First-principles data

CaGeIn4Se8 [R3m] by SevenNet-0 (machine-learned potential) -> ΔEf -0.63 eV per atom
LiZn₂GaAl [#119] by PET-MAD-S 1.6 (machine-learned potential) -> ΔEf -0.10 eV per atom
ordered Na₂CuP₀.₅Sb₀.₅ [#38] by DFT (PBEsol) -> ΔEf -0.30 eV per atom
AgLu₂AsSe₂ [#119] by optB88-vdW -> ΔEf -1.01 eV per atom
LiInGe2O6 [R3] by DFT (PBEsol) -> ΔEf -1.72 eV per atom
CuPbSeTe [#38] by TM (remark: doubtful: it includes the strain energy of another functional's geometry) -> ΔEf -0.10 eV per atom
Rb2KTeH [P4/mmm] by DFT (PBEsol) -> ΔEf -0.68 eV per atom
ordered Rb₀.₅K₀.₅F [#225] by DFT (LDA) -> ΔEf -2.82 eV per atom
HfSi4C5 [P3m1] by optB88-vdW -> ΔEf -0.19 eV per atom
Nb₃B₄ [#71] by r2SCAN+D3(BJ)-ATM -> ΔEf -0.85 eV per atom
KRb₃Sr₄Bi₃As [#107] by r2SCAN+SOC -> ΔEf -0.87 eV per atom
RhCu₂Al [#123] by BLYP -> ΔEf -0.44 eV per atom
Pb₄SbSe₂Br [#139] by hybrid DFT (HSE06) -> ΔEf -0.44 eV per atom
PtPdAgIn [Pmmm] by RPA@r2SCAN -> ΔEf -0.41 eV per atom
SrCdSn [#186] by DFT (PBEsol) -> ΔEf -0.58 eV per atom
Nb₃Al₅ [#65] by DFT (r2SCAN) -> ΔEf -0.37 eV per atom
AuCu₂SiS₄ [#121] by hybrid DFT (HSE06) (remark: doubtful: it includes the strain energy of another functional's geometry) -> ΔEf -0.38 eV per atom
Hg₂Ga₂O₅ [#160] by MACE-MPA-0+D3(BJ) (machine-learned potential) -> ΔEf -1.20 eV per atom
Li₂TlBiI₄Br₂ [#1] by MACE-MPA-0+D3(BJ) (machine-learned potential) -> ΔEf -1.17 eV per atom
KN₃ [#166] by RPA@r2SCAN -> ΔEf 0.00 eV per atom; vs lab value: KN3 (I4/mcm): formation enthalpy -1.4 kJ/mol (298 K)
TaNbW2 [Fm-3m] by DFT (PBEsol) -> ΔEf -0.07 eV per atom
TaPd₂P₂ [#164] by LAK -> ΔEf -0.40 eV per atom
Ni₅SiAs [#123] by DFT (PBEsol) -> ΔEf -0.40 eV per atom
Cs₂NbOCl₅ [#107] by TM -> ΔEf -2.01 eV per atom